DFT results

Compound, Space group, Case, Functional, Magnetic moment [μB/atom]
Ag₂PdCoF₆, "P-1, no. 2", "(110) slab, 9.6-Å-thick slab", HSEsol, 0.3
CsVSSe2, P-1, -, HSE06, 0.2
Mg₂Cr₂O₇, "C2/m, no. 12", "(110) slab, 4.9-Å-thick slab", r2SCAN+rVV10, 0.2
LiCrGe2O6, C2/c, "(001) surface, 10.2 Å film", HSE12, 0.3